Computed values

## Y2Se3 (yttrium sesquiselenide) in P-3m1, [1-100]–[0001] shear strain: +1.5%
DFT (PBEsol) results
onset energy of strong light absorption (abs. coeff. 10/μm): 2.145 eV
reflectance at 589 nm: 33.90 %
n at 589 nm: 3.733
imaginary part of the refractive index at 589 nm: 0.435
n at 193 nm: 1.586
imaginary part of the refractive index at 193 nm: 2.207